AgRb2AsS4 in P-1, #2 was studied in r²SCAN-L, where its computed largest Eg near the Fermi energy equals 1.749 eV and its computed E_gap (HOMO-LUMO) equals 1.749 eV. LuCsTe2 (11-20) in R-3m, #166 (4.4 Å film) was studied in r²SCAN+SOC, where its electron affinity equals 2.36 eV. Within PET-OMat-S (machine-learned potential), Pb substituting for Ta in Ta2NbIn2Se6 in C2 (1 in 6) is found to have an energy of substitution of 3.12 eV. Within PBEsol, the (100) surface of SrAg2GaSi in I4mm (6.7 Å film) is found to have a computed electronic band gap of 0.00 eV. Ni2Ir4W3Mo3 in Imm2, #44 was studied in MACE-MPA-0 (machine-learned potential), where its bulk modulus K equals 305 GPa. Al2GaCu5 (100) in I4/mmm, #139 (10.5 Å film) was studied in N12, where its work function Φ equals 4.45 eV. Substitutional gold on the ruthenium site (Au_Ru) (site 3 of 5) in IrRu9 in P-6m2, #187 (11.1% Au) was studied in r2SCAN, where its unit cell dimension a equals 2.722 angstrom, its lattice parameter c equals 21.79 angstrom, its average distance from the impurity site to the 12 nearest atoms equals 2.807 angstrom and its volumetric strain based on volume per atom equals 3.040 %. Within SG4, RuLa2Si in R3m, #160 (remark: doubtful: the average over energy may be far from the value at the Fermi level itself, and can even change the other way) is found to have a DOS within ~0.4 eV of EF of 1.095 states/eV per atom. Within rVV10, MgCaP2Se6 in R3, #146 is found to have an orientationally averaged effective hole mass (harmonic average) of 1.145 m0. Sc2TeSe in R3m, #160 was studied in PBEsol, where its C33 equals 145.4 GPa, its C44 equals 64.28 GPa and its Poisson's ratio (Voigt–Reuss–Hill average) equals 0.253. The (010) surface of Ti3Ir in Immm (6.6 Å film) was studied in HSE06, where its DOS within ~0.2 eV of EF equals 0.853 states/eV per atom. Within vdW-DF3-opt1, Cu2CaBaSi2 (11-20) in P-3m1, #164 (4.1 Å film) is found to have a work function Φ of 3.24 eV. Substitutional tellurium on the chlorine site (Te_Cl) (site 1 of 2) in GaCuCl2I2 in P1, #1 (1 in 12) was studied in DD-r²SCANH, where its computed E_gap (HOMO-LUMO) equals 2.796 eV, its cell spin magnetic moment equals 1 Bohr magnetons and its largest local spin magnetic moment μ_spin equals 0.586 Bohr magnetons. Within PBEsol, Y4SeS2 (11-20) in R-3m, #166 (3.8 Å film) is found to have a work function Φ of 2.96 eV. NbTiSi4 (100) in C2/m, #12 (6.8 Å film) was studied in HSE12s, where its computed electronic band gap equals 0.00 eV. Within r2SCAN, the (100) surface of Sr2As in I4/mmm (4.8 Å film) is found to have a surface energy per unit area of 0.31 J/m².